Computed values

Within r2SCAN meta-GGA, CaRuRh2B2 (space group Cmmm, no. 65) is found to have a ΔE_f of -0.57 eV atom⁻¹.
Mn4FePt (space group Cmmm) was studied in r2SCAN meta-GGA, where its ΔE_f equals -0.23 eV atom⁻¹.
FeNiSb2 (space group Pnnm, no. 58) was studied in r2SCAN meta-GGA, where its ΔE_f equals -0.06 eV atom⁻¹.
Ba4S3 (space group Pm-3m, no. 221) was studied in r2SCAN meta-GGA, where its ΔE_f equals -2.04 eV atom⁻¹.
Cs2BaSrI6 (space group C2/m, no. 12) was studied in r²SCAN+rVV10, where its ΔE_f equals -1.93 eV atom⁻¹.
Rb2InCrCl6 (space group P21/c) was studied in r²SCAN+U, where its ΔE_f equals -1.68 eV atom⁻¹.
wolframite-type MnMoO4 was studied in r²SCAN+U+rVV10, where its ΔE_f equals -2.07 eV atom⁻¹. Experiment gives MnMoO4 (C2/m) a formation enthalpy of -290.7 kcal/mol (298 K).
Within r2SCAN meta-GGA, NaLi2B2O4F (space group C2/c) is found to have a ΔE_f of -2.59 eV atom⁻¹.
Tc3Ge (space group R-3m, no. 166) was studied in r2SCAN meta-GGA, where its ΔE_f equals 0.22 eV atom⁻¹.
Within r²SCAN+rVV10, BaSr4In2Bi (space group I4/mcm, no. 140) is found to have a ΔE_f of -0.66 eV atom⁻¹.
Within r²SCAN+U, Sr2MgMnO5 (space group Amm2, no. 38) is found to have a ΔE_f of -2.66 eV atom⁻¹.
Fe3Al2 (space group R-3m, no. 166) was studied in r2SCAN meta-GGA, where its ΔE_f equals -0.14 eV atom⁻¹.
Cs2FeCrS4 (space group C2, no. 5) was studied in r2SCAN meta-GGA, where its ΔE_f equals -1.16 eV atom⁻¹.
Within r2SCAN meta-GGA, LiIrO3 (space group C2/m, no. 12) is found to have a ΔE_f of -1.23 eV atom⁻¹.
Ba3InO4Cl (space group P-43m, no. 215) was studied in r²SCANh, where its ΔE_f equals -2.41 eV atom⁻¹.
Within r²SCAN+U, NiCoOF3 (space group Pmn21) is found to have a ΔE_f of -1.96 eV atom⁻¹.